PBEsol on r2SCAN+rVV10 geometries gives a freestanding Hf0.5Zr0.5O2 membrane with (-111) faces and 6 cation layers, derived from the monoclinic P21/c polymorph (Hf and Zr in alternate planes, bare, doped with 1 Si for Hf per 44 Å² cell, dopants in the outermost cation layer) (remark: not checked against measurements) a Si substitution energy referenced to α-cristobalite (taken up) and monoclinic HfO2 (given off) of 0.922 eV per Si and a change in vacuum-level offset upon doping (face nearer the dopants minus far face) of 0.68 eV.